First-principles data

DFT-PBEsol gives the band of the C-C stretch of CH bonded to two C and Ru (the lower in wavenumber of 2 such; one mode per cell) at the reacting site after the step O-H* + RuCp2 → O-Ru(C5H5)* + CpH on α-cristobalite SiO2(101) with 4.9 single silanols per nm² (1.6 nm² cell) (remark: such values missed their lab check in r2SCAN+rVV10; the product may have lower forms) a harmonic wavenumber of 1106 cm-1.